We ran RPBE on a H–vacancy defect pair (H_i–V_Nb) in NbAl3 (I4/mmm) (Al3Ti-type structure) (remark: not checked against measurements) and found that its E_f − E_f,min for H sites, Al-rich limit bounded by zero native defect formation energy is 0.00 eV, its E_f − E_f,min for H sites, Nb-rich limit bounded by zero native defect formation energy is 2.57 eV and its formation energy above that of the most favorable H site, for chemical potentials at the middle of their allowed range is 1.14 eV.